| Compound | Symmetry | System | measured | Functional | Remark | Result |
|---|---|---|---|---|---|---|
| CdS | P42/mnm | uniaxial strain ∥ [110]: -3.6% | unstrained CdS (P63mc): band gap 2.4 eV (295 K) | HSE06 | - | theoretical lowest direct bandgap 1.907 eV |
| ScZrRuFe | F-43m | (001) in-plane biaxial strain of -0.75% | - | MN12-L | - | near-Fermi-level density of states (DOS, window half-width ≈ 0.2 eV) 0.423 states/eV per atom; average band velocity magnitude at EF 6.451 10⁵ m/s |
| Mo2Co3Cu | R-3m | - | - | SevenNet-l3i5 (machine-learned potential) | - | bulk modulus K 242 GPa |
| TaNO | C2/m | -2.4% biaxial strain in the (001) plane | - | PBEsol | - | lowest zone-center optical phonon frequency (negative if imaginary) 80.85 cm^-1; orientationally averaged electronic relative permittivity εr,∞ 7.386; long-wavelength refractive index n∞ averaged over polarisation directions 2.718 |
| Hf2Ge | I4/mcm | - | - | r2SCAN | - | near-Fermi-level density of states (DOS, window half-width ≈ 0.2 eV) 0.367 states/eV per atom |
| ordered HfS1.5Te0.5 | P3m1 | - | - | OFR2 | doubtful: it includes the strain energy of another functional's geometry | formation energy from the elements -1.5 eV atom⁻¹ |
| HfZrSe2Te2 | C2/m | -2.4% biaxial strain in the (100) plane | - | r2SCAN+D3(BJ) | - | lattice constant a 14.68 Å; b-axis length 3.779 Å; length of lattice vector c 6.534 Å; theoretical density 6.870 g/cc; avg. NN distance rNN 2.725 Å; shortest Hf–neighbor distance in the first coordination shell 2.651 Å |
| Cd2GeSiSb4 | I-4 | - | - | PET-MAD-S 1.6 (machine-learned potential) | without LO-TO splitting | highest-frequency Γ mode without LO–TO splitting 326 cm^-1 |
| ScCo2ZnGe2 | P-3m1 | - | - | vdW-DF2 | - | formation energy from the elements -0.2 eV atom⁻¹ |
| VPtAl2 | P4/mmm | - | - | r2SCAN | - | formation energy from the elements -0.7 eV atom⁻¹ |
| HgZn3STe3 | P3m1 | under biaxial strain of +2.4% in the (10-10) plane, other dimensions fixed | - | MACE-MPA-0 (machine-learned potential) | - | elastic strain energy 10.01 meV per atom; mean in-plane stress σ∥ (positive = tensile) 2.167 GPa |
| Pd3Al | Pm-3m | - | - | r2SCAN | - | near-Fermi-level density of states (DOS, window half-width ≈ 0.2 eV) 0.739 states/eV per atom; average band velocity magnitude at EF 3.716 10⁵ m/s |
| scheelite-type LuVO4 | - | - | - | r2SCAN | - | orientationally averaged electronic relative permittivity εr,∞ 4.844; long-wavelength refractive index n∞ averaged over polarisation directions 2.201; linear birefringence (e-ray index minus o-ray index) -0.116 |
| Bi2O2Se | I4/mmm | +1.5% biaxial strain in the (110) plane | - | PBEsol | - | lowest zone-center optical phonon frequency (negative if imaginary) 31.20 cm^-1 |
| Mn4TlAl | Cmmm | - | - | PBEsol | - | bulk modulus K 188 GPa |
| TiO2 | P21/c | - | TiO2 (rutile, P42/mnm): highest zone-centre phonon 826 cm⁻¹ (single crystal, B2g mode) | HSE06 | without LO-TO splitting | highest-frequency Γ mode without LO–TO splitting 1039 cm^-1 |
| In4PNSb2 | Amm2 | - | - | PET-MAD-S 1.6 (machine-learned potential) | - | G_Hill 22.69 GPa; VRH-averaged elastic modulus E 60.34 GPa; Poisson's ratio (Voigt–Reuss–Hill average) 0.329; hardness (Vickers, empirical estimate) 3.427 GPa; longitudinal wave speed cL in a polycrystal 3.930 km/s; vt (polycrystal) 1.982 km/s |
| Lu2Cu2S2TeSe | Cm | - | - | r2SCAN | - | theoretical lowest direct bandgap 1.328 eV |
| BaSr2Mg6N6 | P-31m | - | - | vdW-DF-cx | - | hole eff. mass (directional harmonic avg.) 0.443 m_e |
| InAl4Sb5 | Imm2 | +3% biaxial strain in the (001) plane | - | PET-OMAD-S (machine-learned potential) | - | elastic strain energy 11.49 meV per atom; mean in-plane stress σ∥ (positive = tensile) 1.921 GPa |
| ordered Zr0.5Ti0.5Te2 | C2/m | under 1 GPa | - | HSE06+D3(BJ) | - | near-Fermi-level density of states (DOS, window half-width ≈ 0.2 eV) 0.227 states/eV per atom |
| Al2PAs | P-4m2 | at 1 GPa | - | PBEsol | - | atomic volume 21 Å³ per atom |
| Ge5S3Se2 | Immm | - | - | PBEsol | - | theoretical density 5.121 g/cc; avg. NN distance rNN 2.684 Å; lattice constant a 3.836 Å; b-axis length 5.438 Å; length of lattice vector c 19.19 Å; average distance from the Ge site to its 6 nearest neighbors 2.716 Å |
| MgCdSSe | P3m1 | - | - | r2SCAN | - | lattice constant a 4.188 Å; length of lattice vector c 20.39 Å; theoretical density 3.985 g/cc; avg. NN distance rNN 2.549 Å; shortest Mg–neighbor distance in the first coordination shell 2.509 Å; longest Mg bond length in the first coordination shell 2.582 Å |